DFT results

crystal & symmetry & method & remark & ΔEf [eV per atom] & experiment \\
\hline
SrCa2Sc4O9 & R32 & HSE & doubtful: it includes the strain energy of another functional's geometry & -3.43 & - \\
Ga4PBi3 & R3m & optB88-vdW & doubtful: it includes the strain energy of another functional's geometry & -0.01 & - \\
In4P2AsSb & Pmm2 & PET-OMat-S (machine-learned potential) & - & -0.17 & - \\
IrBaGeO6 & P312 & r²SCAN & - & -1.72 & - \\
Au5Sn & R32 & AM05 & - & -0.06 & formation enthalpy -34.8 kJ/mol (ζ′, hcp) \\
YBi (yttrium bismuthide) & Pm-3m & r²SCAN & - & -0.75 & YBi (NaCl type, Fm-3m): formation enthalpy -44 kcal/mol, or -0.954 eV/atom \\
Ga2Co5Mn & I4/mmm & MACE-MPA-0 (machine-learned potential) & - & -0.12 & - \\
Cr2ScB6 & P6/mmm & SevenNet-l3i5 (machine-learned potential) & - & -0.55 & - \\
PtPd4Mg5 & P4/mmm & WC & doubtful: it includes the strain energy of another functional's geometry & -0.75 & - \\
Sb2O3 & P21/c & MACE-MPA-0 (machine-learned potential) & doubtful: it includes the strain energy of another functional's geometry & -1.48 & Sb4O6 (cubic, Fd-3m): formation enthalpy -1440.6 kJ/mol, or -1.4931 eV/atom (298 K) \\
B4N2PAs & Pmm2 & SG4 & doubtful: it includes the strain energy of another functional's geometry & -0.03 & - \\
CrAsS2 & C2/m & r²SCAN & - & -0.51 & - \\
Co3Ir3Ta2 & P-6m2 & r²SCAN & - & -0.38 & - \\
MoHf2 & C2/m & SevenNet-l3i5 (machine-learned potential) & doubtful: it relaxed to a cell whose proportions differ from the given one's by over 8% & -0.05 & - \\
Ga2Ir & C2/m & TM & doubtful: it includes the strain energy of another functional's geometry & -0.44 & - \\
ordered YSe0.25S0.75 & Cmmm & GGA-PBEsol & - & -2.09 & - \\
AgPS2 & P4mm & PBEsol+D3 & - & -0.17 & - \\
ordered PdNiGe0.5Si0.5 & P4mm & HSE & doubtful: it includes the strain energy of another functional's geometry & -0.67 & - \\
ordered In0.4Al0.6As0.6P0.4 & Imm2 & r²SCAN & - & -0.53 & - \\
Pt3SnS4Se4 & P3m1 & HSE06+D3(BJ) & doubtful: it includes the strain energy of another functional's geometry & -0.48 & - \\
P2TeS8 & C2/m & rVV10 & doubtful: it relaxed to a cell whose proportions differ from the given one's by over 8% & -0.13 & - \\
Nb5Ge & P-62m & r²SCAN & - & 0.07 & - \\
TaPt2SSe5 & P3m1 & RPA@PBEsol & doubtful: it includes the strain energy of another functional's geometry & -0.53 & - \\
Cs2SnBrI3 & I4mm & PET-OMat-S (machine-learned potential) & - & -1.31 & - \\